Computed values

- (11-20)-oriented intermetallic BaPt2In surface (#194), 11.6 Å thick film: HSE06 work function 3.21 eV
- (11-20)-oriented intermetallic CaHg2 surface (#191), 4.9 Å thick film: BLYP work function 2.06 eV
- Hf4C3 (R-3m), (11-20) surface, 8.2 Å film: r2SCAN work function 3.31 eV
- (1 0 0)-oriented intermetallic La2Ni2Zn surface (#71), 6.5 Å thick film: HSE06 work function 2.70 eV
- VRh8 (I4/mmm), (100) surface, 8.0 Å film: r²SCAN+SOC work function 4.40 eV
- MgZrIrIn (F-43m), (110) surface, 6.9 Å film: HSE06 (remark: doubtful: the k-mesh, or the interpolation on it, may be too coarse) work function 3.86 eV
- (11-20)-oriented Bi2Sb2Te3 surface (#166), 10.9 Å thick film: PBEsol+D3(BJ) work function 4.47 eV
- Pd4P (palladium phosphide) (#88), (0 0 1) surface plane, 11.1 Å thick film: PBEsol work function 4.60 eV
- (1 0 0)-oriented ZrTiGeSi3 surface (#5), 4.3 Å thick film: LDA work function 4.23 eV
- Hf2TiAl3 (P63/mmc), (10-10) surface, 13.9 Å film: HLE17 work function 4.48 eV
- Pd4Cu5 (I4/mmm), (110) surface, 5.7 Å film: HSE06 work function 4.51 eV
- HgBiAs (mercury bismuth arsenide), slab model of the (11-20) surface, approximately 8 Å thick, with In on the outermost Hg sites: PBEsol work function 3.90 eV
- (0 0 1)-oriented intermetallic TaW3Mo8 surface (#71), 14.2 Å thick film: MS-B86bl work function 3.76 eV
- (1 1 0)-oriented CsCl-type YbIr surface, 13.9 Å thick film: r²SCAN+SOC work function 3.63 eV
- BaMo3Se3 (P63/m), (0001) surface, 11.2 Å film: HSE06 work function 3.07 eV
- (11-20)-oriented intermetallic CrRh3 surface (#187), 8.0 Å thick film: PBEsol work function 4.58 eV